According to HSE06 hybrid DFT, Cu4MnCdSn2S8 (Amm2) has a total magnetic moment per atom of 0.3 μ_B/atom.
According to DFT (PBEsol), a (110)-cut slab of CuZn (about 8 Å thick, with silver in place of the outermost copper) has a workfunction of 4.5 eV.
At the DFT (PBE) level, a neutral La vacancy (7-fold site) in La2GeSi (Amm2) (32 atoms/cell) shows a mean outward relaxation of the nearest neighbours around the defect of 0.042 angstrom and a largest displacement of a host atom of 0.142 angstrom.
According to DFT (PBEsol), the (100) surface of PbFBr (P4/nmm) (4.1 Å film) has an ionization potential of 6.8 eV.
At the vdW-DF level, Sr2ZrTiO6 (I4/m) shows a calculated direct band gap of 2.788 eV.
According to PBEsol+D3(BJ), a freestanding sheet of rhombohedral As (layer count 1) has an ionization potential of 5.2 eV.
According to DFT (PBEsol), a neutral S interstitial in Ba2Ag2CS (P-6m2) (24-atom cell, from the pure elements) has an energy of formation of 2.6 eV.
At the PET-OMat-S (machine-learned potential) level, MnNiTe2 (R-3m) shows a formation enthalpy of 0.0 eV/atom.
According to SevenNet-l3i5 (machine-learned potential), PdNi2(11-20) (P-3m1) (slab thickness = 6.5 Å) has a surface energy γ of 1.9 J/m^2.
At the vdW-DF-C09 level, Al2NP(11-20) (P3m1) (slab thickness = 5.2 Å) shows an electron affinity of 3.8 eV.
At the HSE06@PBE level, AlGaN2 (Cm) shows a calculated band gap Eg of 4.1 eV.
At the DFT-LDA level, a (001)-cut slab of In (about 13 Å thick, with silver in place of the outermost indium) (remark: doubtful) shows a workfunction of 4.6 eV.
At the PET-OMat-S (machine-learned potential) level, Ge7C (Cm) shows a K0 of 68 GPa.
At the DFT (PBEsol) level, SnGe2N4 (P21/m) shows a K0 of 160 GPa.
According to DFT (PBEsol), a (110)-cut slab of Li (about 10 Å thick, with silver in place of the outermost lithium) has a mean nearest-neighbour distance of 2.574 angstrom, a thickness excluding van der Waals radii of 6.353 angstrom and a shortest interatomic distance between a substituted site and the remainder of the film of 2.574 angstrom.
At the DFT (PBEsol) level, a Ge-for-Si substitution (site 4 of 4) in TiNbSi4 (Amm2) (25% Ge doping) shows a unit cell dimension a of 3.610 angstrom, a lattice constant b of 3.560 angstrom, a length of lattice vector c of 13.73 angstrom, an average nearest-neighbor distance at the 8-coordinate dopant site of 2.617 angstrom and an atomic volume change ΔΩ/Ω0 of 3.077 %.
At the r2SCAN meta-GGA level, a freestanding sheet of C (remark: doubtful) shows a workfunction of 4.3 eV.
At the r2SCAN meta-GGA level, Cr2SbBr2I (Pmm2) shows a degree of spin polarisation around EF of 81.87 % and a maximum local spin moment of 3.659 μ_B.
At the DFT (PBE) level, LiAg (I41/amd) shows a N(E) within ~0.4 eV of EF of 0.306 states/eV per atom, an orientationally averaged unscreened plasma frequency of 6.654 eV, an intraband plasma frequency ωp (E ∥ ab) of 6.081 eV, a ħω_p,c of 7.674 eV, a ⟨ρλ⟩ (orientational average) of 10.80 10⁻¹⁶ Ω m² and a basal-plane resistivity scaling figure of merit (ρ0λ) of 12.42 10⁻¹⁶ Ω m².
According to LAK, InGaS2(1 0 0) (Pmn21) (slab thickness = 3.8 Å) has an ionization potential of 5.9 eV.
At the DFT-LDA level, Ag(0 0 1) (Fm-3m) (slab thickness = 6.1 Å) shows a workfunction of 4.7 eV. As measured, it has a work function of 4.64 eV (fcc, single crystal, (001) face).
At the DFT-LDA level, Co2PdNi2(1 1 0) (I4mm) (slab thickness = 7.1 Å) shows a workfunction of 5.2 eV.
According to DFT (PBE), a freestanding sheet of TiSSe (remark: doubtful) has a workfunction of 5.4 eV.
According to HSE06 hybrid DFT, a Nb-for-Ti substitution (site 1 of 3) in HfTi3O8 (Cm) (16.7% Nb doping) has a calculated widest gap in the density of states around EF of 3.732 eV and a calculated occupied-unoccupied gap of 0.000 eV.
According to DFT (PBEsol), Fe2TeSO8F2 (C2) (remark: not the ground state; doubtful) has a hole effective mass (harmonic mean over directions) of 1.224 m_e.
At the DFT (PBEsol) level, Hf4AgZnGa6 (C2/m) shows a formation enthalpy of -0.4 eV/atom.
According to DFT (PBE), α-GeSe has an effective mass of electrons of 0.21 m_e.
At the DFT (PBEsol) level, Si2CGe (Pmn21) shows a N(E) within ~0.4 eV of EF of 0.176 states/eV per atom.
At the rev-vdW-DF2 level, HfN (P63/mmc) (under -3% of biaxial strain in the (0001) plane) shows a N(E) within ~0.4 eV of EF of 0.278 states/eV per atom.
At the PBE0@PBE level, a Ge-for-Al substitution in RbKAl2F8 (Cmmm) (1 of 4 replaced) shows a calculated widest gap in the density of states around EF of 4.803 eV, a calculated occupied-unoccupied gap of 2.316 eV, a net μ_spin per cell of 1 μ_B and a maximum local spin moment of 0.315 μ_B.
At the DFT (PBE) level, the (0001) surface of TiW2 (P-3m1) (16.5 Å film) (remark: doubtful: it includes the strain energy of another functional's geometry) shows a surface energy γ of 3.7 J/m^2.
At the r2SCAN meta-GGA level, a neutral Ge-on-Si antisite (next to 5 Ge, 4 Mo and 1 W) in WMoGe2Si2 (P4mm) (24 atoms/cell) shows a mean outward relaxation of the nearest neighbours around the defect of 0.020 angstrom and a largest displacement of a host atom of 0.024 angstrom.